Computed values

crystal & case & functional & remark & increase in I$_{IR}$ per cell, reported as one line of the same peak amplitude [km/mol] \\
\hline
silicon (001) (clean, 2x1 reconstruction) & gain peak (mostly the antisymmetric Si-H stretch of SiH2 bonded to Si) in the infrared difference spectrum (after less before, reacting groups only, field normal to the surface, 20 cm-1 line width) of the step Si2H6(g) → Si2H5* + H* (at the two atoms of one dimer (bare Si and bare Si)), 2.4 nm² surface cell & r2SCAN+rVV10 & not checked against measurements; this method's intensities are noisy on Si and Ge, and weak ones by twofold or more; the product may have lower forms & 40 \\
SiO$_2$(101) (α-cristobalite, 4.9 single silanols/nm²) & gain peak (mostly the C-O stretch of CO bonded to Mo; the highest in wavenumber of 4 such) in the infrared difference spectrum (after less before, reacting groups only, field normal to the surface, 20 cm-1 line width) of the step Mo(CO)6 → Mo(CO)5* + CO, 1.6 nm² surface cell & r2SCAN+rVV10 & not checked against measurements; the product may have lower forms & 54 \\